formula & symmetry & functional & lowest-lying empty 4f level position calculated with r2SCAN + Hubbard U [eV] & r2SCAN+U energy of the highest occupied 4f state [eV] \\
\hline
europium(II) orthosilicate & C2/m, no. 12 & r2SCAN+U, with Eu²⁺ and U = 5 eV & 12.8 & 2.3 \\